Computed values

Calculations on SrSO4 (space group I41/amd) with HSE06 hybrid DFT yield a theoretical band gap of 7.67 eV.
With PBEsol+DMFT, we obtain for tetragonal Rh2Al3 (space group I4/mmm, no. 139) a largest lasting moment of a d shell in the paramagnet of 0.084 μB, a largest instantaneous moment of a d shell of 1.119 μB and a mass enhancement of the quasiparticles of 1.089.
With r2SCAN meta-GGA, we obtain for tetragonal Hf2PdPt5 (space group I4/mmm, no. 139) a density of states within about 0.4 eV of the Fermi level of 0.131 states/eV per atom, a highest zone-centre vibration of the computed cell of 201.8 cm⁻¹ and an energy of mixing from HfPd3 and HfPt3 in the Pm-3m structure of -16.44 meV/atom.
With GW (G0W0@r2SCAN), we obtain for trigonal LaGeTaO6 (space group P-31c, no. 163) a theoretical band gap of 5.70 eV.
Calculations on rhombohedral Cd2YSbO6 (space group R3, no. 146) (at the lattice parameters of Cd2YBiO6) with r2SCAN meta-GGA yield a mean distance to the nearest neighbour of 2.096 Å and a mean distance from the Sb site to its 6 nearest neighbours of 2.025 Å.
With DFT (PBEsol), we obtain for cubic ordered Na2Se0.75S0.25 (space group Pm-3m, no. 221) an energy of formation of -1.04 eV/atom.
Calculations on tetragonal CuAuZnPbSe4 (space group I-4, no. 82) (at the lattice parameters of CuAuZnGeSe4) with r2SCAN+SOC yield a theoretical band gap of 0.00 eV.
Calculations on trigonal Hf3S2Se2Te2 (space group P3m1, no. 156) (biaxially strained by -2.25% in the (0001) plane, cell otherwise fixed) with rVV10 yield a density of states within about 0.2 eV of the Fermi level of 0.255 states/eV per atom, an energy relative to the unstrained cell of 9.977 meV/atom and a mean in-plane stress, positive in tension of -2.710 GPa.
With DFT (PBEsol), we obtain for tetragonal ZrIn2Ga (space group I4/mmm, no. 139) (under 0.5 GPa) a density of states within about 0.2 eV of the Fermi level of 0.297 states/eV per atom and a mean Fermi velocity of 7.272 10⁵ m/s.
Calculations on Ca2HfZrO6 (space group C2/m) with GW (G0W0@r2SCAN) yield a theoretical band gap of 5.00 eV.
Calculations on rhombohedral MgGeSe2 (space group R-3m, no. 166) with DFT (PBEsol) (remark: without LO-TO splitting) yield a top optical phonon of 246 cm-1.
With PET-MAD-S 1.6 (machine-learned potential), we obtain for trigonal Ca2Cu3 (space group P-3m1, no. 164) an energy of formation of -0.07 eV/atom.